{"compound": "cubic Ir2Sb", "space_group": "Fm-3m", "method": "DFT-PBE", "near-Fermi-level density of states (DOS, window half-width ≈ 0.2 eV) [states/eV per atom]": 0.348, "⟨vF⟩ [10⁵ m/s]": 9.345, "G_VRH [GPa]": 56.72, "VRH-averaged elastic modulus E [GPa]": 155.8, "C11 [GPa]": 295.2, "C12 [GPa]": 160.4}
{"compound": "zirconium nitride bromide (ZrNBr)", "system": "free-standing 2D crystal", "method": "DFT-PBEsol", "ionization energy [eV]": 6.25}
{"compound": "Ta2W2Se5Te3", "space_group": "P3m1", "method": "rev-vdW-DF2", "V/N [Å3/atom]": 23.1}
{"compound": "tetragonal BST 50/50 (BaSrTi2O6)", "space_group": "P4mm", "system": "+1.5% (001) biaxial strain", "method": "DFT-PBEsol", "electron effective mass [m0]": 0.58}
{"compound": "rhombohedral Ga6AlP7", "space_group": "R3m", "system": "+2% [11-20] uniaxial strain", "method": "DFT-PBE", "mean transverse strain ε_trans [%]": -0.440}
{"compound": "orthorhombic LiLaVAs2", "space_group": "Pmmm", "system": "+1.2% (100) biaxial strain", "method": "DFT (LDA)", "net spin moment [μB per atom]": 0.37}
{"compound": "MoSeTe", "system": "sheet", "method": "rVV10", "remark": "doubtful", "ionization energy [eV]": 4.81}
{"compound": "monoclinic Al8PAs7", "space_group": "Pm", "method": "GFN1-xTB (tight binding)", "V/N [Å3/atom]": 21.6}